First-principles data

compound & case & functional & remark & transition level above valence band of amorphous InGa3Zn2O8 (+6/+5) [eV] \\
\hline
nitrogen on the oxygen site with added hydrogen near the interface of a-HfO2 on a-InGa3Zn2O8 & 2.3 Å into the amorphous InGa3Zn2O8 from interface 1 & TASK & one site in one model; the glass itself may hold the carrier; the passivant doesn't stay bonded at the defect; includes a wider rearrangement of the stack; its depth differs with its charge; the same calculation in HSE06 missed its lab check & 0.07 \\